- SiC [P63mc], 4H polytype, in shear on (10-11) along [-12-10], other stresses relaxed: r2SCAN interatomic distance of the most elongated Si-C neighbor pair at 0% applied shear strain 1.883 Å, interatomic distance of the most elongated Si-C neighbor pair at 1.4% applied shear strain 1.888 Å, interatomic distance of the most elongated Si-C neighbor pair at 3.5% applied shear strain 1.898 Å, interatomic distance of the most elongated Si-C neighbor pair at 7% applied shear strain 1.913 Å, interatomic distance of the most elongated Si-C neighbor pair at 10.5% applied shear strain 1.930 Å, interatomic distance of the most elongated Si-C neighbor pair at 14% applied shear strain 1.948 Å
- elemental silicon (Si) [Fd-3m, no. 227], ordered alloy with carbon at a site fraction x = 1/8 on the silicon sublattice, neutral Si<sub>7</sub>C supercell, space group P-43m, uniaxial tension along [111], all other stress components relaxed: r2SCAN length of the most stretched Si–C bond at 0% tensile strain 2.015 Å, length of the most stretched Si–C bond at 1% tensile strain 2.031 Å, length of the most stretched Si–C bond at 2.5% tensile strain 2.056 Å, length of the most stretched Si–C bond at 5% tensile strain 2.104 Å, length of the most stretched Si–C bond at 7.5% tensile strain 2.166 Å, length of the most stretched Si–C bond at 10% tensile strain 2.247 Å